Hf₆CN in P3̄1c by HSE06 → electronic DOS in a window of about ±0.4 eV centered on the Fermi energy 0.519 states/eV per atom
SrMg₆Ag₂ in P4/mmm, K-on-Sr substitution, on 1 of 4 sublattice sites by PET-OMat-S (machine-learned potential) → substitution energy E_sub 1.3 eV
RbCu2I3 in Pnma, (001) surface, 16.6 Å film by HSE06 → calculated E_g^dir 3.594 eV
Y₂AlCo₃ in R3̄m by r²SCAN → electronic DOS in a window of about ±0.4 eV centered on the Fermi energy 1.015 states/eV per atom
C54-titanium disilicide, Pb-on-Si substitution, on 1 of 24 sublattice sites by r2SCAN+SOC → electronic DOS in a window of about ±0.4 eV centered on the Fermi energy 0.357 states/eV per atom
Ga₅AlP₄Sb₂ in Cm by GW (G0W0@HSE06) → calculated energy gap 1.0 eV
CaYSn₂ in P4/mmm, La-on-Y substitution, x_La = 25% by HSE06 → electronic DOS in a window of about ±0.4 eV centered on the Fermi energy 0.471 states/eV per atom
TiPt₇(100) slab in I4/mmm, 9.7 Å thick by r²SCAN → electronic DOS in a window of about ±0.2 eV centered on the Fermi energy 0.787 states/eV per atom
KSrCaBiO₅ in Imm2 by HSE06 → formation energy -1.9 eV atom⁻¹
Hf₂Mo₃Si₄(100) slab in P2₁/c, 12.5 Å thick by r²SCAN → workfunction 4.6 eV
Sc2ZrN3 in Immm, (001) surface, 9.5 Å film by r2SCAN+D3(BJ) → workfunction 2.2 eV
WCo₃(100) slab in Pmmn, 4.0 Å thick by HSE06 (remark: doubtful: it includes the strain energy of another functional's geometry) → surface energy per unit area 2.3 J m-2